Calculated properties

HSE06 ΔSCF on r2SCAN geometries predicts that the Ag_Zn-V_S complex in zinc-blende ZnS [F4̄3m, no. 216] (charge -1, atom: S with 3 Zn at 2.29 to 2.31 Å and 1 Ag at 2.75 Å, 2.2 Å from the defect) (remark: such values missed their lab check, which had only other elements) has a core-level S 2p binding-energy shift (relative to the perfect crystal) of -0.89 eV.